{"compound": "amorphous SiO2 with 4.1 OH per nm²", "system": "band of the O-H stretch of OH bonded to Si (2 modes per cell) at the reacting site before the step O-H* + HfCl4 → O-HfCl3* + HCl, 1.5 nm² cell", "method": "rev-vdW-DF2", "remark": "one small patch, and a learned potential made the glass", "mean bond length ⟨r⟩ of the stretching bonds [Å]": 0.970}
{"compound": "bare buckled-dimer Si(100)-p(2×2) surface", "system": "band of the C-H stretch of CH2 bonded to C and N (mixed with the symmetric C-H stretch of CH3 bonded to N; the lower in wavenumber of 2 such; 2 modes per cell) at the reacting site after the step Hf(NEtMe)4 → Hf(NEtMe)3* + NEtMe*, 1.2 nm² supercell", "method": "rev-vdW-DF2", "remark": "the product may have lower forms", "mean bond length ⟨r⟩ of the stretching bonds [Å]": 1.115}
{"compound": "(0001) face of beta-Si3N4 carrying 6.0 NH2 sites and 6.0 NH sites per nm²", "system": "band of the Si-N stretch of NH2 bonded to Si (mixed with the motion of the slab's own bonds; one mode per cell) at the reacting site before the step Mo(CO)6 → Mo(CO)5* + CO, 1.5 nm² supercell", "method": "rev-vdW-DF2", "mean bond length ⟨r⟩ of the stretching bonds [Å]": 1.741}